DFT results

- the reaction COH* → OH* + C* on W(110): rev-vdW-DF2 (remark: this method missed its lab check) activation barrier from the adsorbed reactant 0.72 eV